Computed values

GaAs (gallium arsenide), H–Ga defect pair (H_i–Ga_As), charge -1, atom: As with 4 Ga at 2.42 to 2.45 Å, 3.9 Å from the defect
functional: PBEsol ΔSCF on r2SCAN geometries
remark: such values missed their lab check; one k-point can split like atoms by about 0.3 eV
As 3d core-level binding energy shift from the defect-free crystal: -0.34 eV